Simulation summary

dolomite calcium magnesium carbonate (space group #148) was studied in DFT (r2SCAN), where its phonon-induced slope of E_g(T) at 300 K without thermal expansion equals -1.23 meV/K, its band gap ZPR at fixed lattice parameters equals -1125 meV and its fixed-lattice el-ph ΔE_g(300 K) including ZPR equals -1325 meV. Ba2Bi2O2Se3 (space group C2/m) was studied in hybrid DFT (HSE06), where its optical dielectric constant equals 7.89, its index of refraction (n) equals 2.81, its double refraction equals 1.014, its reflectance R (hν < E_g) equals 0.226 and its electronic polarizability α_e equals 39.4 Å³ per formula unit.